Computed values

r2SCAN with HSE06 band edges gives a H interstitial (H(i)) in Cs3Y(PO4)2 (space group P2_1) (in the growth environment that most promotes this defect) a formation energy at the VBM for charge state +1 of -2.05 eV, a formation energy at the VBM for charge state 0 of 3.00 eV and a formation energy at the VBM for charge state -1 of 6.40 eV.
r2SCAN with HSE06 band edges predicts that Si on Zn's site in ZnSiAsP (space group I212121) (in the growth that favours it most) has a formation energy at the VBM for charge state +2 of -0.50 eV, a formation energy at the VBM for charge state +1 of 0.66 eV, a formation energy at the VBM for charge state 0 of 2.17 eV, a formation energy at the VBM for charge state -1 of 4.14 eV and a formation energy at the VBM for charge state -2 of 6.60 eV.
r2SCAN+rVV10 with HSE06 band edges gives interstitial Se in orthorhombic BiSbSe3 (space group Pnma) (in the growth that favours it most) (remark: further charges may be stable) a formation energy at the VBM for charge state +4 of -0.41 eV, a formation energy at the VBM for charge state +3 of -0.23 eV, a formation energy at the VBM for charge state +2 of -0.01 eV, a formation energy at the VBM for charge state +1 of 0.82 eV, a formation energy at the VBM for charge state 0 of 1.01 eV and a formation energy at the VBM for charge state -1 of 2.76 eV.
r2SCAN with HSE06 band edges predicts that an Al interstitial (Al(i)) in SrAl4O7 (space group C2/c) (in the growth environment that most promotes this defect) (remark: further charges may be stable) has a formation energy at the VBM for charge state +3 of -7.51 eV, a formation energy at the VBM for charge state +2 of -3.55 eV and a formation energy at the VBM for charge state +1 of -0.33 eV.
r2SCAN with HSE06 band edges gives a Ta-site vacancy (V(Ta)) in M'-type YTaO4 (in the growth environment that most promotes this defect) a formation energy at the VBM for charge state +3 of 3.16 eV, a formation energy at the VBM for charge state +2 of 3.40 eV, a formation energy at the VBM for charge state 0 of 5.87 eV, a formation energy at the VBM for charge state -1 of 8.08 eV, a formation energy at the VBM for charge state -2 of 10.91 eV and a formation energy at the VBM for charge state -3 of 13.78 eV.
r2SCAN with HSE06 band edges gives substitutional Ce on the Sr site (Ce(Sr)) in Sr3WN4 (space group Pmn2_1) (4b site (0.24, 0.33, 0.5), under growth conditions most favorable to the defect) (remark: further charges may be stable) a formation energy at the VBM for charge state +2 of -2.27 eV, a formation energy at the VBM for charge state +1 of -1.07 eV and a formation energy at the VBM for charge state 0 of 1.52 eV.
r2SCAN with HSE06 band edges gives a Na interstitial (Na(i)) in NaErS2 (space group R-3m) (in the growth environment that most promotes this defect) a formation energy at the VBM for charge state +1 of -1.52 eV and a formation energy at the VBM for charge state 0 of 1.68 eV.
r2SCAN+rVV10 with HSE06 band edges gives a Se-site vacancy (V(Se)) in 1T-ZrSe2 (in the growth environment that most promotes this defect) (remark: further charges may be stable) a formation energy at the VBM for charge state +2 of 0.46 eV, a formation energy at the VBM for charge state +1 of 1.39 eV and a formation energy at the VBM for charge state 0 of 2.35 eV.